Computed values

triclinic TiSi2GeO8 (P-1), at 12 GPa by r2SCAN meta-GGA → hole effective mass mh* harmonically averaged over directions 1.418 m_e
1T-HfS2 (P-3m1) by LDA (VWN) → hole effective mass mh* harmonically averaged over directions 0.720 m_e
monoclinic Zn6S2Se3Te (Cm), -1.2% uniaxial strain along [010] by PBE+D3(BJ) (remark: doubtful) → hole effective mass mh* harmonically averaged over directions 0.493 m_e
monoclinic ordered W0.75Mo0.25SSe (Pm), -0.75% uniaxial strain along [010] by DFT-LDA → hole effective mass mh* harmonically averaged over directions 0.807 m_e